| Compound | Theory | Result |
|---|---|---|
| Pnnm FeAs2(010) on P21/c LaVO4(010) | r²SCAN+rVV10 | work of separation 0.73 J/m²; shortest distance across 2.07 Å; interface dipole 0.49 eV |
| Cu3Au(110)/YNiSb(110) junction | r²SCAN+rVV10 | shortest distance across 2.57 Å; interface dipole 1.21 eV |